DFT results

Within ωB97X-D3(BJ), gaseous TaCl5(NH3)⁺ (doublet, cation of: amminepentachlorotantalum) is found to have a largest Cl-Ta-N angle of 175 degrees.
Within ωB97X-D3(BJ), gaseous TaCl5(NH3)⁻ (doublet, anion of: amminepentachlorotantalum) is found to have a largest Cl-Ta-N angle of 174 degrees.
Within ωB97X-D3(BJ), gaseous TaCl5(py) (name: pentachloro(pyridine)tantalum) is found to have a largest Cl-Ta-N angle of 180 degrees.